Computed values

[DFT-HSE06] Sr₂MgO₂I₂ (C2/m, no. 12), (001) biaxial strain, ε = -1%: longest distance from Mg to its first shell of neighbours = 1.891 Å, strain normal to the (001) plane = 1.154 %
[DFT-HSE06] wurtzite-derived Mg₂PN₃, uniaxial [001] strain of +0.75%: longest distance from Mg to its first shell of neighbours = 2.132 Å, mean transverse strain = -0.196 %
[DFT-HSE06] Mg2Zn3S2Se3 (Imm2), -1% biaxial strain in the (010) plane: longest distance from Mg to its first shell of neighbours = 2.541 Å, strain normal to the (010) plane = 0.803 %
[DFT-HSE06] MgTa₂S₄ (Imm2, no. 44), external pressure of 8 GPa: longest distance from Mg to its first shell of neighbours = 2.531 Å, change in volume = -6.542 %
[DFT-r2SCAN] MgSnP₂O₈ (C2/m, no. 12), (010) biaxial strain, ε = +0.5%: longest distance from Mg to its first shell of neighbours = 2.210 Å, strain normal to the (010) plane = -0.225 %
[DFT-PBEsol] inverse spinel Mg₂TiO₄ (Imma, no. 74), (010) biaxial strain, ε = +1.5%: longest distance from Mg to its first shell of neighbours = 2.136 Å, strain normal to the (010) plane = -0.826 %